DFT results

- AuPd (Pmma, orthorhombic): r2SCAN absorptive part of the interband relative permittivity at 3 eV 12, absorptive part of the interband relative permittivity at 5 eV 5.1
- LaRuSn (Pnma): r2SCAN absorptive part of the interband relative permittivity at 0.5 eV 34, absorptive part of the interband relative permittivity at 0.75 eV 24, absorptive part of the interband relative permittivity at 1 eV 22, absorptive part of the interband relative permittivity at 1.25 eV 23, absorptive part of the interband relative permittivity at 1.5 eV 22, absorptive part of the interband relative permittivity at 2 eV 14
- BiGePd₆ (P4/mmm, tetragonal): r2SCAN absorptive part of the interband relative permittivity at 0.5 eV 34, absorptive part of the interband relative permittivity at 0.75 eV 26, absorptive part of the interband relative permittivity at 1 eV 29, absorptive part of the interband relative permittivity at 1.25 eV 34, absorptive part of the interband relative permittivity at 1.5 eV 45, absorptive part of the interband relative permittivity at 2 eV 37
- CuGa₂LaNi₄ (R3̄m, rhombohedral): r2SCAN absorptive part of the interband relative permittivity at 3 eV 9.9, absorptive part of the interband relative permittivity at 5 eV 6.1
- Ga₁₂GeY₄ (Im3̄m, cubic): r2SCAN absorptive part of the interband relative permittivity at 3 eV 15, absorptive part of the interband relative permittivity at 5 eV 6.7
- Ga₂Ti₃V (Cmmm, orthorhombic): r2SCAN absorptive part of the interband relative permittivity at 0.5 eV 47, absorptive part of the interband relative permittivity at 0.75 eV 36, absorptive part of the interband relative permittivity at 1 eV 29, absorptive part of the interband relative permittivity at 1.25 eV 31, absorptive part of the interband relative permittivity at 1.5 eV 29, absorptive part of the interband relative permittivity at 2 eV 23
- InPdPtY (P3̄m1, trigonal): r2SCAN absorptive part of the interband relative permittivity at 0.5 eV 90, absorptive part of the interband relative permittivity at 0.75 eV 47, absorptive part of the interband relative permittivity at 1 eV 27, absorptive part of the interband relative permittivity at 1.25 eV 18, absorptive part of the interband relative permittivity at 1.5 eV 12, absorptive part of the interband relative permittivity at 2 eV 10
- Ba3Au2Sn2 (C2/m): r2SCAN absorptive part of the interband relative permittivity at 3 eV 8.0, absorptive part of the interband relative permittivity at 5 eV 7.0
- Al₂NiY (Cmcm, orthorhombic): r2SCAN absorptive part of the interband relative permittivity at 3 eV 10, absorptive part of the interband relative permittivity at 5 eV 8.5
- Chevrel-phase Mo₆NdSe₈: r2SCAN absorptive part of the interband relative permittivity at 0.5 eV 7.4, absorptive part of the interband relative permittivity at 0.75 eV 4.0, absorptive part of the interband relative permittivity at 1 eV 2.5, absorptive part of the interband relative permittivity at 1.25 eV 3.9, absorptive part of the interband relative permittivity at 1.5 eV 4.6, absorptive part of the interband relative permittivity at 2 eV 11
- Ga₃LaPt₂ (Cmcm, orthorhombic): r2SCAN absorptive part of the interband relative permittivity at 3 eV 11, absorptive part of the interband relative permittivity at 5 eV 9.7
- Hg₂K₂ORb₂ (C2/m, monoclinic): r2SCAN absorptive part of the interband relative permittivity at 3 eV 2.1, absorptive part of the interband relative permittivity at 5 eV 2.3
- BaGe₂Mg₂Zn₂ (R3̄m, rhombohedral): r2SCAN absorptive part of the interband relative permittivity at 3 eV 22, absorptive part of the interband relative permittivity at 5 eV 5.1
- Ag₁₀SrY (Pmmm, orthorhombic): r2SCAN absorptive part of the interband relative permittivity at 3 eV 3.3, absorptive part of the interband relative permittivity at 5 eV 4.6
- La3PtZn3 (Imm2): r2SCAN absorptive part of the interband relative permittivity at 0.5 eV 97, absorptive part of the interband relative permittivity at 0.75 eV 64, absorptive part of the interband relative permittivity at 1 eV 48, absorptive part of the interband relative permittivity at 1.25 eV 32, absorptive part of the interband relative permittivity at 1.5 eV 21, absorptive part of the interband relative permittivity at 2 eV 14
- CrTa₃ (Immm, orthorhombic): r2SCAN absorptive part of the interband relative permittivity at 0.5 eV 50, absorptive part of the interband relative permittivity at 0.75 eV 40, absorptive part of the interband relative permittivity at 1 eV 37, absorptive part of the interband relative permittivity at 1.25 eV 30, absorptive part of the interband relative permittivity at 1.5 eV 25, absorptive part of the interband relative permittivity at 2 eV 21
- AuCuPt₂Sc₄ (R3̄m, rhombohedral): r2SCAN absorptive part of the interband relative permittivity at 0.5 eV 104, absorptive part of the interband relative permittivity at 0.75 eV 35, absorptive part of the interband relative permittivity at 1 eV 16, absorptive part of the interband relative permittivity at 1.25 eV 9.1, absorptive part of the interband relative permittivity at 1.5 eV 6.4, absorptive part of the interband relative permittivity at 2 eV 5.2
- AgPdScZn (F4̄3m, cubic): r2SCAN absorptive part of the interband relative permittivity at 3 eV 11, absorptive part of the interband relative permittivity at 5 eV 7.1
- CrPZr (P4/nmm, tetragonal): r2SCAN absorptive part of the interband relative permittivity at 3 eV 16, absorptive part of the interband relative permittivity at 5 eV 8.8
- AlAuNi₂ (Pmmn, orthorhombic): r2SCAN absorptive part of the interband relative permittivity at 0.5 eV 75, absorptive part of the interband relative permittivity at 0.75 eV 37, absorptive part of the interband relative permittivity at 1 eV 28, absorptive part of the interband relative permittivity at 1.25 eV 24, absorptive part of the interband relative permittivity at 1.5 eV 20, absorptive part of the interband relative permittivity at 2 eV 17
- MgPtY (Pnma, orthorhombic): r2SCAN absorptive part of the interband relative permittivity at 0.5 eV 68, absorptive part of the interband relative permittivity at 0.75 eV 52, absorptive part of the interband relative permittivity at 1 eV 39, absorptive part of the interband relative permittivity at 1.25 eV 31, absorptive part of the interband relative permittivity at 1.5 eV 24, absorptive part of the interband relative permittivity at 2 eV 17
- ordered YPd₂Ge₀.₅Si₁.₅ (P4̄m2, tetragonal): r2SCAN absorptive part of the interband relative permittivity at 0.5 eV 53, absorptive part of the interband relative permittivity at 0.75 eV 37, absorptive part of the interband relative permittivity at 1 eV 24, absorptive part of the interband relative permittivity at 1.25 eV 21, absorptive part of the interband relative permittivity at 1.5 eV 16, absorptive part of the interband relative permittivity at 2 eV 12
- IrPtZn₆ (Fmmm, orthorhombic): r2SCAN absorptive part of the interband relative permittivity at 0.5 eV 108, absorptive part of the interband relative permittivity at 0.75 eV 45, absorptive part of the interband relative permittivity at 1 eV 32, absorptive part of the interband relative permittivity at 1.25 eV 27, absorptive part of the interband relative permittivity at 1.5 eV 24, absorptive part of the interband relative permittivity at 2 eV 15
- Ni₃Te₄Ti (P4̄3m, cubic): r2SCAN absorptive part of the interband relative permittivity at 3 eV 10, absorptive part of the interband relative permittivity at 5 eV 8.0
- PdPt₅Y₂ (Pbam, orthorhombic): r2SCAN absorptive part of the interband relative permittivity at 3 eV 17, absorptive part of the interband relative permittivity at 5 eV 11
- Mg6Pd2Ga (Immm): r2SCAN absorptive part of the interband relative permittivity at 0.5 eV 142, absorptive part of the interband relative permittivity at 0.75 eV 81, absorptive part of the interband relative permittivity at 1 eV 50, absorptive part of the interband relative permittivity at 1.25 eV 36, absorptive part of the interband relative permittivity at 1.5 eV 27, absorptive part of the interband relative permittivity at 2 eV 14
- Au₃Sr (Pnma, orthorhombic): r2SCAN absorptive part of the interband relative permittivity at 3 eV 8.3, absorptive part of the interband relative permittivity at 5 eV 4.9
- B₂Ir₅Mg₂Ti (P4/mbm, tetragonal): r2SCAN absorptive part of the interband relative permittivity at 0.5 eV 46, absorptive part of the interband relative permittivity at 0.75 eV 20, absorptive part of the interband relative permittivity at 1 eV 8.9, absorptive part of the interband relative permittivity at 1.25 eV 12, absorptive part of the interband relative permittivity at 1.5 eV 19, absorptive part of the interband relative permittivity at 2 eV 19
- CuGaY (Pnma, orthorhombic): r2SCAN absorptive part of the interband relative permittivity at 3 eV 8.3, absorptive part of the interband relative permittivity at 5 eV 8.6
- TiPdCu (Pnma): r2SCAN absorptive part of the interband relative permittivity at 0.5 eV 21, absorptive part of the interband relative permittivity at 0.75 eV 34, absorptive part of the interband relative permittivity at 1 eV 23, absorptive part of the interband relative permittivity at 1.25 eV 21, absorptive part of the interband relative permittivity at 1.5 eV 25, absorptive part of the interband relative permittivity at 2 eV 20
- Al₇La₂Pd (I4₁md, tetragonal): r2SCAN absorptive part of the interband relative permittivity at 0.5 eV 77, absorptive part of the interband relative permittivity at 0.75 eV 51, absorptive part of the interband relative permittivity at 1 eV 44, absorptive part of the interband relative permittivity at 1.25 eV 35, absorptive part of the interband relative permittivity at 1.5 eV 32, absorptive part of the interband relative permittivity at 2 eV 26
- Pt₃W (I4/mmm, tetragonal): r2SCAN absorptive part of the interband relative permittivity at 0.5 eV 43, absorptive part of the interband relative permittivity at 0.75 eV 34, absorptive part of the interband relative permittivity at 1 eV 41, absorptive part of the interband relative permittivity at 1.25 eV 33, absorptive part of the interband relative permittivity at 1.5 eV 29, absorptive part of the interband relative permittivity at 2 eV 28